Within r2SCAN+rVV10 with HSE06 band edges, the monoclinic Li$_3$TaO$_4$(001)/cubic InP(110) heterojunction, coincidence cell 2 is found to have a valence offset (film less substrate) of -2.43 eV and a conduction offset (film less substrate) of 2.34 eV.
Within r2SCAN+rVV10, 1L-WSi$_2$N$_4$/TaS$_2$ is found to have a unrelaxed work of separation of 0.335 J/m², a spacing of 3.31 Å, a work function of the contact of 6.12 eV and a change of vacuum level on adding the sheet of -0.916 eV.
the trigonal Pr$_2$O$_2$S(01$\bar{1}$1)/cubic NaCl(100) heterojunction was studied in r2SCAN+rVV10 with HSE06 band edges (remark: 4f levels left out), where its valence offset (film less substrate) equals 2.04 eV and its conduction offset (film less substrate) equals -0.773 eV.
a-Al$_2$O$_3$ with a Fe$_3$Hf overlayer was studied in r²SCAN (remark: a learned potential made the glass), where its work function of the parted electrode equals 3.62 eV and its unrelaxed work of separation equals 3.06 J/m².
Li2Sr2Sn3 in Cmcm was studied in r²SCAN, where its work of adhesion to MgO(001) by r2SCAN equals 0.34 J/m² and its wetting ratio with MgO(001) by r2SCAN equals 0.28.
Within r2SCAN+rVV10 with HSE06 band edges, β-Lu$_2$Si$_2$O$_7$(110) covered by hexagonal Zr(0001) (remark: this method failed a lab check: a barrier's change between two metals on one substrate) is found to have an electron barrier of 1.35 eV and a hole barrier of 5.37 eV.
the In$_2$AsP(001)–TaN interface was studied in r2SCAN with HSE06 band edges (remark: this method failed a lab check: a barrier's change between two contacts on one III–V crystal; this method failed a lab check: a barrier's change between two nitrides or other such compounds on Si or Ge), where its electron barrier equals 0.0601 eV and its hole barrier equals 0.691 eV.
the c-BN(110)/cubic Na$_2$S(110) heterojunction was studied in r2SCAN+rVV10 with HSE06 band edges, where its valence offset (film less substrate) equals -0.455 eV and its conduction offset (film less substrate) equals 1.75 eV.
cubic HfN(100) on hexagonal Ti$_2$AlC(0001) was studied in r2SCAN+rVV10, where its work of separation equals 2.87 J/m², its shortest distance across equals 2.89 Å and its contact potential equals -2.59 eV.
Within r2SCAN+rVV10, Ir(111) deposited on Zr-ended SrZrO$_3$(010) (remark: this method failed a lab check: a work of adhesion's change between two substrates) is found to have a work of separation of 1.55 J/m², a work of adhesion (at most twice the metal's surface energy) of 1.55 J/m² and a contact angle of 118 degrees.
Within r2SCAN+rVV10, α-BiTaO$_4$(010) on cubic Rb$_2$S(111) is found to have a work of separation of 1.00 J/m², a shortest distance across of 2.56 Å and an interface dipole of 1.50 eV.
tetragonal Zr$_2$Ni(211) on rhombohedral TlBiS$_2$(0001) was studied in r2SCAN+rVV10, where its shortest distance across equals 2.46 Å and its interface dipole equals -0.125 eV.
the Ga$_{0.5625}$In$_{0.4375}$Sb/In$_{0.125}$Al$_{0.75}$Ga$_{0.125}$Sb heterojunction, pseudomorphic on GaSb(001) was studied in HSE06+SOC, where its electron barrier from the first layer into the second equals 0.552 eV, its hole barrier from the first layer into the second equals 0.410 eV, its calculated first layer's gap equals 0.326 eV and its calculated second layer's gap equals 1.29 eV.
Within r2SCAN+rVV10 with HSE06 band edges, the cubic BeSe(110)/rhombohedral Al$_2$O$_3$(01$\bar{1}$2) heterojunction is found to have a valence offset (film less substrate) of 3.21 eV and a conduction offset (film less substrate) of -1.65 eV.
the rhombohedral CuAlO$_2$(01$\bar{1}$2)/rhombohedral GeTe(11$\bar{2}$0) heterojunction was studied in r2SCAN+rVV10 with HSE06 band edges, where its valence offset (film less substrate) equals -1.18 eV and its conduction offset (film less substrate) equals 1.61 eV.
Within r2SCAN+rVV10, cubic TiN(100) on half-Heusler ThNiSn(100) is found to have a shortest distance across of 1.83 Å and an interface dipole of -0.880 eV.